Computed values

- PbHgS2 (lead mercury sulfide) (space group Pmc2_1, orthorhombic): GGA-PBEsol conduction-band effective mass 0.46 m₀
- Y2Sc2InN5 (yttrium scandium indium nitride) (space group Immm, orthorhombic): GGA-PBEsol E_form -1.51 eV per atom